DFT results

cubic ScSb(100) on tetragonal ZnSb$_{2}$O$_{6}$(100) by r²SCAN+rVV10 (remark: this method failed a lab check: work of separation) → work of separation W$_{sep}$ 1.85 J m-2
BiOBr/PtO$_{2}$ vdW heterojunction by r²SCAN+rVV10 with HSE06 band edges (remark: this method failed a lab check: barrier for holes) → valence band discontinuity ΔE$_{v}$ (positive if higher in the bottom layer) -0.334 eV
rhombohedral CaMgC$_{2}$O$_{6}$(10-14)/rhombohedral InBO$_{3}$(10-14) heterojunction by r²SCAN+rVV10 with HSE06 band edges → valence band discontinuity ΔE$_{v}$ (positive if higher in the film) -0.520 eV, conduction band discontinuity ΔE$_{c}$ (positive if higher in the film) 1.92 eV
hexagonal GaTlO$_{3}$ in P6$_{3}$/mmc, No. 194 by r²SCAN+rVV10 → net magnetic moment μ 0.0 Bohr magnetons per atom
cubic Zr$_{3}$MgN in Pm-3m, No. 221 by BEEF-vdW → density 5.57 g cm⁻³, decomposition energy (negative if stable) 31 meV/atom, total DOS at the Fermi energy 0.49 per eV per atom
cubic CeO$_{2}$(111) on orthorhombic Ca$_{2}$SnO$_{4}$(010) by r²SCAN+rVV10 → work of separation W$_{sep}$ 1.43 J m-2, shortest nearest-neighbour distance across the interface 2.08 Å, potential step due to the interface dipole -0.891 eV
junction between In$_{0.5}$Al$_{0.125}$Ga$_{0.375}$As and AlSb$_{0.4375}$As$_{0.5625}$, (001) orientation, at the in-plane lattice constant of InP by HSE06+SOC → conduction band discontinuity ΔE$_{c}$ (positive if higher in the second layer) 0.727 eV, valence band discontinuity ΔE$_{v}$ (positive if higher in the first layer) 0.00122 eV, calculated energy gap of the first layer 0.825 eV, calculated energy gap of the second layer 1.55 eV
CoAl(110) on Ti-ended Ti2AlC(0001) (211 MAX structure) by r²SCAN+rVV10 → work of separation W$_{sep}$ 4.74 J m-2, work of adhesion (capped at twice the metal surface energy) 4.74 J m-2, contact angle 39.4 deg, equilibrium interfacial distance d$_{0}$ 2.28 Å
cubic NbC(100) on hexagonal Tm(0001) by r²SCAN+rVV10 → work of separation W$_{sep}$ 3.08 J m-2, shortest nearest-neighbour distance across the interface 2.38 Å, ΔΦ (film relative to the substrate) 0.238 eV
tetragonal V$_{3}$MgO$_{4}$ in P-4m2, No. 115 by DFT-HSE06 → calculated E$_{g}$ (direct) 3.16 eV
monoclinic TiInCuTe$_{3}$ in P2$_{1}$/m, No. 11 by DFT-r2SCAN → V/N 27 Å³/atom
cubic CdF$_{2}$(110) on tetragonal CuGaS$_{2}$(101), fit 2 by r²SCAN+rVV10 → work of separation W$_{sep}$ 0.979 J m-2, shortest nearest-neighbour distance across the interface 1.86 Å, potential step due to the interface dipole -1.21 eV